compound  space group  theory  result
CsTl2CeBr6  P21/c  r²SCAN+U  V<sub>zz</sub>(Cs) -6.23 ×10²¹ V/m²; asymmetry parameter of the electric field gradient at Cs 0.42; absolute value of eQV_zz/h at the cesium nucleus 0.517 MHz; highest pure quadrupole resonance frequency of cesium 0.109 MHz; V<sub>zz</sub>(Tl) 3.64 ×10²¹ V/m²; asymmetry parameter of the electric field gradient at Tl 0.25
LaRh<sub>6</sub>SiSb<sub>3</sub>  P-6m2  r²SCAN  V<sub>zz</sub>(La) -4.05 ×10²¹ V/m²; asymmetry parameter of the electric field gradient at La 0.00; absolute value of eQV_zz/h at the lanthanum nucleus 20.2 MHz; highest pure quadrupole resonance frequency of lanthanum 4.33 MHz; V<sub>zz</sub>(Si) -0.09 ×10²¹ V/m²; asymmetry parameter of the electric field gradient at Si 0.00
Hf<sub>6</sub>ZrNb  Amm2  r²SCAN  V<sub>zz</sub>(Zr) -0.99 ×10²¹ V/m²; asymmetry parameter of the electric field gradient at Zr 0.85; absolute value of eQV_zz/h at the zirconium nucleus 4.22 MHz; highest pure quadrupole resonance frequency of zirconium 1.14 MHz; V<sub>zz</sub>(Nb) 3.50 ×10²¹ V/m²; asymmetry parameter of the electric field gradient at Nb 0.05
YNbRu<sub>2</sub>  P4/mmm  r²SCAN  V<sub>zz</sub>(Ru) 1.97 ×10²¹ V/m²; asymmetry parameter of the electric field gradient at Ru 0.00; absolute value of eQV_zz/h at the ruthenium nucleus 21.9 MHz; highest pure quadrupole resonance frequency of ruthenium 6.57 MHz
Ba<sub>3</sub>InO  Pm-3m  r²SCAN+rVV10  V<sub>zz</sub>(Ba) -13.8 ×10²¹ V/m²; asymmetry parameter of the electric field gradient at Ba 0.00; absolute value of eQV_zz/h at the barium nucleus 78.9 MHz; highest pure quadrupole resonance frequency of barium 39.4 MHz; V<sub>zz</sub>(In) 0.00 ×10²¹ V/m²; V<sub>zz</sub>(O) 0.00 ×10²¹ V/m²
NbTe<sub>2</sub>  Fmm2  r²SCAN+rVV10  V<sub>zz</sub>(Nb) -7.66 ×10²¹ V/m²; asymmetry parameter of the electric field gradient at Nb 0.01; absolute value of eQV_zz/h at the niobium nucleus 59.3 MHz; highest pure quadrupole resonance frequency of niobium 9.88 MHz; V<sub>zz</sub>(Te) -11.1 ×10²¹ V/m²; asymmetry parameter of the electric field gradient at Te 0.02
MnRuSi  Pnma  r²SCAN  V<sub>zz</sub>(Mn) -0.69 ×10²¹ V/m²; asymmetry parameter of the electric field gradient at Mn 0.86; absolute value of eQV_zz/h at the manganese nucleus 5.51 MHz; highest pure quadrupole resonance frequency of manganese 1.49 MHz; V<sub>zz</sub>(Ru) 2.88 ×10²¹ V/m²; asymmetry parameter of the electric field gradient at Ru 0.71
Ca3Y3MgTe8  R-3m  r²SCAN+rVV10  V<sub>zz</sub>(Mg) -0.09 ×10²¹ V/m²; asymmetry parameter of the electric field gradient at Mg 0.00; absolute value of eQV_zz/h at the magnesium nucleus 0.422 MHz; highest pure quadrupole resonance frequency of magnesium 0.127 MHz
La<sub>2</sub>MgZn<sub>4</sub>Ge<sub>3</sub>  P-4m2  r²SCAN  V<sub>zz</sub>(La) -7.35 ×10²¹ V/m²; asymmetry parameter of the electric field gradient at La 0.85; absolute value of eQV_zz/h at the lanthanum nucleus 36.6 MHz; highest pure quadrupole resonance frequency of lanthanum 7.24 MHz; V<sub>zz</sub>(Mg) -2.41 ×10²¹ V/m²; asymmetry parameter of the electric field gradient at Mg 0.00
SrZnSi  P6<sub>3</sub>/mmc  r²SCAN  V<sub>zz</sub>(Sr) -1.45 ×10²¹ V/m²; asymmetry parameter of the electric field gradient at Sr 0.00; absolute value of eQV_zz/h at the strontium nucleus 10.7 MHz; highest pure quadrupole resonance frequency of strontium 1.78 MHz; V<sub>zz</sub>(Zn) 11.9 ×10²¹ V/m²; asymmetry parameter of the electric field gradient at Zn 0.00
K<sub>2</sub>CuF<sub>5</sub>  P4/mmm  r²SCAN  V<sub>zz</sub>(K) 1.37 ×10²¹ V/m²; asymmetry parameter of the electric field gradient at K 0.59; absolute value of eQV_zz/h at the potassium nucleus 2.00 MHz; highest pure quadrupole resonance frequency of potassium 1.06 MHz; V<sub>zz</sub>(Cu) 8.05 ×10²¹ V/m²; asymmetry parameter of the electric field gradient at Cu 0.00
Ba<sub>3</sub>Al<sub>2</sub>PuO<sub>8</sub>  P-3m1  r²SCAN+U  V<sub>zz</sub>(Al) -2.89 ×10²¹ V/m²; asymmetry parameter of the electric field gradient at Al 0.00; absolute value of eQV_zz/h at the aluminum nucleus 10.3 MHz; highest pure quadrupole resonance frequency of aluminum 3.08 MHz